Q: What does r²SCAN give for CdZr3S (Cmcm)?
A: The density of electronic states g(E) within roughly 0.2 eV on either side of the Fermi level is 0.833 states/eV per atom, the polycrystalline shear modulus in the Voigt-Reuss-Hill approximation is 43.00 GPa, the VRH-averaged elastic modulus E is 114.6 GPa, the ν (Hill average) is 0.332, the longitudinal sound velocity v_l (polycrystalline) is 5.086 km/s and the speed of sound (shear waves, polycrystal) is 2.549 km/s.

Task: estimate the GGA-PBEsol result for BaCuTiH6 (F-43m) (+1% uniaxial deformation along [111], cell otherwise fixed).
Answer: density of electronic states g(E) within roughly 0.2 eV on either side of the Fermi level 0.731 states/eV per atom, spin polarization near the Fermi level 89.17 %, highest spin magnetic moment among all atomic sites 0.814 μ_B, strain-induced change in total energy -0.867 meV atom⁻¹ and uniaxial tensile stress (negative in compression) 0.759 GPa

Q: What does rSCAN give for MoCuAl2 (P4/mmm) ((100) plane strained biaxially by +2.4%)?
A: The density of electronic states g(E) within roughly 0.2 eV on either side of the Fermi level is 0.605 states/eV per atom, the Fermi velocity averaged over the Fermi surface is 3.617 10⁵ m/s, the strain-induced change in total energy is 7.621 meV atom⁻¹ and the average in-plane stress (tensile positive) is 3.638 GPa.

Q: What does HSE give for Pb2Pd3O5 (Cmmm) (under 15 GPa pressure) (remark: doubtful)?
A: The density of electronic states g(E) within roughly 0.2 eV on either side of the Fermi level is 0.077 states/eV per atom.